* ordered In0.5Al0.5P (space group P-4m2, No. 115), Ca replacing Al: DFT-r2SCAN calcium Bader net charge at a total defect charge of -1 1.43 e
* zinc-blende AlP (space group F-43m, No. 216), Ca replacing Al: DFT-r2SCAN calcium Bader net charge at a total defect charge of +1 1.43 e, calcium Bader net charge at a total defect charge of -1 1.40 e
* 2H-MoSe2, Ca replacing Mo: r²SCAN+rVV10 (remark: this charge state isn't settled) calcium Bader net charge at a total defect charge of -3 1.27 e